Calculated properties

Compound	Symmetry	Method	Shear modulus of elasticity [GPa]	Young's modulus of elasticity [GPa]
monoclinic Re3W2B2	C2/c, No. 15	DFT-r2SCAN	139.7	372